First-principles data

| Formula | Space group | Case | Functional | Remark | Result |
|---|---|---|---|---|---|
| Ag3Cu | P4/nmm | (100) surface, 8.5 Å film | r2SCAN+SOC | doubtful | density of states within about 0.2 eV of the Fermi energy 0.352 states/eV per atom |
| Zr4InC2S | No. 187 | (11-20)-oriented surface, 5.0 Å film | WC | - | density of states within about 0.2 eV of the Fermi energy 0.681 states/eV per atom |
| PdNiGe2 | No. 11 | (010)-oriented surface, 5.3 Å film | HISS | - | density of states within about 0.2 eV of the Fermi energy 0.261 states/eV per atom |
| Mg4Au3As | No. 166 | (10-10)-oriented surface, 6.7 Å film | MS-B86bl | doubtful | density of states within about 0.2 eV of the Fermi energy 0.273 states/eV per atom |
| NbPdSi | No. 62 | (010)-oriented surface, 9.4 Å film | HSE12s | - | density of states within about 0.2 eV of the Fermi energy 0.565 states/eV per atom |
| FePtPdNi | No. 160 | (11-20)-oriented surface, 6.7 Å film | r²SCAN | - | density of states within about 0.2 eV of the Fermi energy 0.806 states/eV per atom; spin polarization near the Fermi level -53.85 %; largest on-site spin moment 3.356 μB |
| Y3AsS2 | P-3m1 | (11-20) surface, 9.8 Å film | r²SCAN | - | density of states within about 0.2 eV of the Fermi energy 0.543 states/eV per atom |
| Mn4Fe2PtNi3 | No. 99 | (110)-oriented surface, 6.0 Å film | GGA-PBEsol | doubtful: the cells may be in different spin or electronic states, so their differences needn't come from the stated change | density of states within about 0.2 eV of the Fermi energy 1.177 states/eV per atom; spin polarization near the Fermi level 21.53 % |
| Nb4W5 | No. 139 | (100)-oriented surface, 14.4 Å film | HSE | - | density of states within about 0.2 eV of the Fermi energy 0.577 states/eV per atom |
| TiCo5 | Cmmm | (100) surface, 5.2 Å film | optB88-vdW | doubtful | density of states within about 0.2 eV of the Fermi energy 1.562 states/eV per atom; spin polarization near the Fermi level -65.17 %; largest on-site spin moment 1.672 μB |
| LaPd8In2 | P-1 | (010) surface, 12.3 Å film | N12 | - | density of states within about 0.2 eV of the Fermi energy 0.418 states/eV per atom |
| MgAg2Zn | No. 225 | - | GGA-PBEsol | - | density of states within about 0.2 eV of the Fermi energy 0.257 states/eV per atom; mean Fermi speed 13.52 10⁵ m/s |